Formula	Space group	System	observed	Functional	Remark	Result
nickel oxide (Ni₅O₆)	C2/m	-	-	r2SCAN+U+rVV10	-	density 6.19 g/cm³; energy above competing phases 57 meV/atom
barium magnesium antimonide (BaMg₂Sb₂)	P-3m1	-	density = 4.47 g/cm³ (Al2CaSi2 type, X-ray density)	r2SCAN+rVV10	-	density 4.44 g/cm³; energy above competing phases -94 meV/atom; cohesive energy 3.25 eV/atom
zinc blende BePo (331)	-	-	-	DFT (r2SCAN)	may be polar	surface energy 0.53 J/m2
magnesium indium gallium oxide (Mg₃InGaO₆)	R3m	-	-	DFT (r2SCAN)	-	formation energy -2.48 eV/atom
yttrium tantalum nitride (YTa₃N₆)	Pmc2₁	-	-	DFT (r2SCAN)	-	formation energy -1.25 eV/atom
cobalt manganese oxide (CoMnO₄)	Pmc2₁	-	-	r2SCAN+U+rVV10	-	shear modulus 47 GPa; Young's modulus 117 GPa
chalcopyrite AgInTe₂ (110)	-	atoms: as cut, against: water	-	r2SCAN+rVV10	-	semilocal ionisation energy 5.00 eV; semilocal electron affinity 4.45 eV
zinc indium telluride (ZnIn₂Te₄)	I-4	-	density = 5.83 g/cm³ (defect chalcopyrite)	r2SCAN+rVV10	-	density 5.72 g/cm³; energy above competing phases -17 meV/atom; cohesive energy 2.90 eV/atom
Zn₁₆Si₁₆CSb₃₁ (31-1)	C2	-	-	DFT (r2SCAN)	-	surface energy 0.66 J/m2
bismuth tantalum oxide (Bi₇Ta₃O₁₈)	P1	Mn interstitial defect	-	r2SCAN, against HSE06's band edges	-	defect's deepest level, from the nearer band edge 1.74 eV
indium molybdenum oxide (In₂MoO₆)	P321	-	-	r2SCAN+rVV10	-	volume 12.1 Å³/atom
chalcopyrite AgInSe₂	I-42d	-	formation enthalpy = -0.6265 eV/atom	r2SCAN+rVV10	-	formation energy -0.50 eV/atom